At the r2SCAN+rVV10 level, NbO2 (niobium oxide) (space group P6_3/mmc) (remark: doubtful: it includes the strain energy of another functional's geometry) shows a formation energy from the elements of -2.51 eV atom⁻¹. In experiments on NbO2 (I41/a), the formation enthalpy is -795 kJ/mol (298 K). At the DFT (PBEsol) level, intermetallic ZnHfPtPd (space group F-43m) shows a formation energy from the elements of -0.79 eV atom⁻¹.